With rev-vdW-DF2, we obtain for cyclo[CH(SiH3)CHCHCHCH] adsorbed on Ni-terminated δ-Ni2Si(100) (axes b < a < c) a shortest Si-Ni distance (adsorbate Si, surface Ni) of 2.24 Å, a shortest H-Ni distance (adsorbate H, surface Ni) of 1.56 Å, a shortest C-Ni distance (adsorbate C, surface Ni) of 2.07 Å, a maximum Si-H bond length within the adsorbate of 1.78 Å, a Si–C bond length in the adsorbate of 1.91 Å and a longest C-C bond length in the adsorbate of 1.52 Å.
With r²SCAN with spin–orbit coupling + Boltzmann transport with a constant mean free path, we obtain for GaLaMg (P-62m) (r²SCAN geometry) (remark: the same calculation in r2SCAN missed its lab check; so anisotropic that a polycrystal's value can lie far from the mean) a Hall carrier density at 295 K from the absolute value of the average Hall coefficient of 0.169 ×10²² cm⁻³ and a Hall mobility per nanometre of carrier mean free path (T = 295 K) of 2.65 cm² V⁻¹ s⁻¹.